Crystal & Symmetry & Method & Formation energy [eV per atom] & experimental value \\
\hline
benitoite-type BaSi$_{4}$O$_{9}$ & - & r²SCAN+rVV10 & -3.15 & - \\
BaGa(BO$_{3}$)F$_{2}$ & P-62c, #190 & r2SCAN & -3.06 & - \\
Sc$_{3}$Hf$_{2}$Pb$_{3}$ & P6$_{3}$/mcm, #193 & r2SCAN & -0.40 & - \\
Y$_{2}$GeO$_{5}$ & C2/c, #15 & HSE06 & -3.05 & - \\
Ti2Ta3B6 & Cmmm & r2SCAN & -0.94 & - \\
PrPdSb & P63/mmc & r2SCAN & -1.20 & - \\
Li$_{3}$Ho$_{5}$S$_{8}$ & R-3m, #166 & r2SCAN & -2.18 & - \\
Li$_{3}$YIn$_{4}$ & Im-3m, #229 & r²SCAN+rVV10 & -0.40 & - \\
V5Al2C3 & R-3m & r2SCAN & -0.60 & - \\
RbSrNb$_{2}$O$_{6}$ & P4/mmm, #123 & r²SCAN+rVV10 & -3.01 & - \\
LiBe$_{4}$P$_{3}$ & Cmcm, #63 & HSE06 & -0.47 & - \\
RbGdZnO$_{3}$ & Cmcm, #63 & r2SCAN & -2.39 & - \\
B3 ZnO & - & r2SCAN & -1.62 & ZnO (zincite, P63mc): formation enthalpy -348.3 kJ/mol (298 K) \\
Sc$_{3}$C$_{2}$ & R-3m, #166 & r²SCAN+rVV10 & -0.59 & - \\
SrBe$_{3}$O$_{4}$ & P-62c, #190 & r2SCAN & -2.99 & - \\
Sn$_{2}$MoO$_{6}$ & P2$_{1}$/c, #14 & HSE06 & -1.72 & - \\